First-principles data

trigonal ordered MoS0.5Se1.5 (space group No. 156), Sb_Se (site 2 of 3), substitution level 1/12
functional: MACE-MPA-0 (machine-learned potential)
remark: doubtful: it includes the strain energy of another functional's geometry
substitution energy: 1.77 eV

orthorhombic Mn2FeSn (space group No. 40)
functional: MACE-MPA-0 (machine-learned potential)
remark: without LO-TO splitting
top zone-centre optical mode: 214 cm-1

ruthenium, (0001) thin film, around 11 Å in thickness
functional: BLYP
electron work function: 4.65 eV

rhombohedral ordered GeSe0.25S0.75 (space group No. 160)
functional: LDA
remark: doubtful: it includes the strain energy of another functional's geometry
enthalpy of mixing ΔH_mix from the R3m end members GeS and GeSe: 6.887 meV/atom

WMoC2 (space group P-6m2), (11-20) surface, 5.8 Å film
functional: r2SCAN
electron work function: 4.49 eV

trigonal ordered SnS0.5SeTe0.5 (space group No. 156), neutral V_S, periodic cell with 24 atoms
functional: PBE+D3(BJ)
near-Fermi-level density of states (DOS, window half-width ≈ 0.4 eV): 0.240 states/eV per atom

(010)-oriented orthorhombic SnSi2 surface (space group No. 44), hydrogen-terminated film, 12.3 Å thick
functional: PBEsol
CBM depth below vacuum: 3.91 eV

Sn2NBr (space group Pmn21), sheet, 1 layer
functional: PBE0@PBE
calculated E_g: 1.45 eV

(11-20)-oriented rhombohedral ZrRuN2 surface (space group No. 166), slab thickness = 5.0 Å
functional: CHGNet 0.3.0 (machine-learned potential)
E_surf: 0.59 J/m2

WSiGe (space group Pmmn)
functional: PBEsol
remark: doubtful: it includes the strain energy of another functional's geometry
formation energy from the elements: -0.22 eV atom⁻¹

(100)-oriented monoclinic ordered Sc0.8In0.2N surface (space group No. 12), slab thickness = 9.2 Å
functional: PBEsol
E_surf: 3.32 J/m2

WN2 (space group P-6m2), (11-20) surface, 4.3 Å film
functional: LDA
remark: doubtful: it includes the strain energy of another functional's geometry
E_surf: 3.94 J/m2

rhombohedral CaCdSn2O6 (space group No. 146)
functional: MACE-MPA-0+D3(BJ) (machine-learned potential)
bulk modulus B_0: 135 GPa

(010)-oriented orthorhombic CaCdZn surface (space group No. 46), slab thickness = 16.0 Å
functional: PBE
E_surf: 0.79 J/m2

(001)-oriented diamond cubic silicon surface (space group No. 227), hydrogen-terminated film, 5.4 Å thick
functional: HSE06@PBE
CBM depth below vacuum: 3.07 eV

HfTa2ZrSi4 (space group Pmm2)
functional: r2SCAN
lattice parameter along the a axis: 3.041 angstrom
unit-cell edge length b: 8.506 angstrom
lattice parameter c: 5.220 angstrom

(001)-oriented rock-salt indium nitride surface, slab thickness = 7.1 Å
functional: PBEsol
remark: doubtful: it includes the strain energy of another functional's geometry
E_surf: 0.96 J/m2

orthorhombic ordered TiSi0.5Ge0.5 (space group No. 47), Zn_Si, substitution level 1/8
functional: AM05
near-Fermi-level density of states (DOS, window half-width ≈ 0.4 eV): 0.637 states/eV per atom

monoclinic HfSn2S5Se (space group No. 8)
functional: r2SCAN+D3(BJ)
average electron effective mass: 0.70 m0

Pt4S3Se5 (space group P3m1), neutral Pt vacancy (site 2 of 4), 36-atom cell
functional: PBE
remark: doubtful: the average over energy may be far from the value at the Fermi level itself, and can even change the other way
near-Fermi-level density of states (DOS, window half-width ≈ 0.4 eV): 0.314 states/eV per atom

(0001)-oriented beta-tin nitride surface, slab thickness = 8.6 Å
functional: PBE+D3(BJ)
CBM depth below vacuum: 5.77 eV

(111)-oriented NaTl-type LiCd surface (space group No. 227), slab thickness = 7.6 Å
functional: PBEsol
avg. NN distance r_NN: 2.792 angstrom
separation of the film's two opposite outermost atomic planes: 6.304 angstrom
shortest interatomic distance: 2.750 angstrom

(100)-oriented MnP-type platinum monogermanide surface (space group No. 62), slab thickness = 11.5 Å
functional: PBE
remark: doubtful: it includes the strain energy of another functional's geometry
E_surf: 1.17 J/m2

(010)-oriented orthorhombic ordered PdGe0.5Si0.5 surface (space group No. 26), slab thickness = 18.8 Å
functional: PBE
calculated E_g: 0.00 eV